{"compound": "Zn2SnTl2Te4", "space_group": "C2/m", "system": "in the Cs2SnZn2Te4 lattice", "method": "HSE06", "remark": "without LO-TO splitting", "ω_max(Γ) [cm^-1]": 176}
{"compound": "In2GaLaO6", "space_group": "R-3", "method": "LDA", "theoretical Eg^dir [eV]": 2.636}
{"compound": "Pb3SnS4", "space_group": "Amm2", "system": "-0.8% biaxial strain in the (001) plane", "method": "r²SCAN+rVV10", "a-axis length [Å]": 8.338, "cell parameter along the b axis [Å]": 4.080, "lattice constant c [Å]": 11.75, "D_calc [g cm⁻³]": 7.218, "mean distance to the closest neighbouring atom [Å]": 2.665, "d_min(Pb–first shell) [Å]": 2.674}
{"compound": "alpha-silver gallium oxide", "space_group": "R-3m", "system": "strained +4.5% in shear between [1-100] and [11-20]", "method": "PBEsol", "ΔE vs. the undeformed cell [meV atom⁻¹]": 5.862, "shearing stress (τ) [GPa]": 3.486}
{"compound": "Al2GaBN4", "space_group": "I-4", "system": "9 GPa", "method": "rSCAN", "theoretical Eg^dir [eV]": 3.741}
{"compound": "CdBe4S4Se", "space_group": "R3m", "method": "PBEsol", "heat of formation [eV/atom]": -0.86}
{"compound": "Ga2MgSiN4", "space_group": "I-42m", "system": "9 GPa", "method": "G0W0+BSE", "refractive index at λ = 589 nm from the Bethe–Salpeter equation": 2.234}
{"compound": "HgCd2SSe2", "space_group": "P3m1", "method": "HSE06", "volume per atom [A^3/atom]": 28.0}
{"compound": "GaInPSb", "space_group": "P21/m", "method": "PBEsol", "remark": "without LO-TO splitting", "ω_max(Γ) [cm^-1]": 313}
{"compound": "SbGaS3", "space_group": "R3c", "method": "WC", "remark": "doubtful", "CBM effective mass [m₀]": 0.72}
{"compound": "palladium ditelluride", "space_group": "P-3m1", "system": "+2% uniaxial strain parallel to [11-20]", "method": "r2SCAN", "remark": "without LO-TO splitting", "ω_max(Γ) [cm^-1]": 178}
{"compound": "BiTeF", "space_group": "P3m1", "system": "+1.6% uniaxial strain parallel to [11-20]", "method": "r²SCAN+D3(BJ)", "volume per atom [A^3/atom]": 24.9}